DFT results

Crystal; Space group; System; Theory; Remark; Total magnetic moment per atom [μB per atom]
MgMnNi4Au2N2; I4/mmm; -3% (100) biaxial strain; HSE03; not the ground state; 0.57
AuCrS2; R-3m; +2% (10-10) biaxial strain; r²SCAN50; -; 0.00